Simulation summary

| Compound | Symmetry | System | Theory | Remark | Electron effective mass m* [mₑ] |
|---|---|---|---|---|---|
| Ca2Cs5As3 | I4/mmm, tetragonal | - | RPBE | - | 0.24 |
| TiZrSrBaO6 | I-4, tetragonal | - | PBEsol | - | 0.66 |
| CdTeMoO6 | P-42_1m, tetragonal | two-dimensional crystal, 1 layer | LDA | - | 1.15 |
| Li4Ge4TaNb3O20 | Pm, monoclinic | - | PBE | doubtful | 1.79 |
| B1 lithium chloride | - | - | LDA | - | 0.47 |
| In4TeSeS2 | Pm | sheet, 1 layer | r2SCAN+D3(BJ) | - | 0.23 |
| CuI | P3m1 | sheet, 1 layer | PBE+D3(BJ)+SOC | - | 0.39 |
| Ga3AlIn2N6 | Cm, monoclinic | - | PBE | - | 0.12 |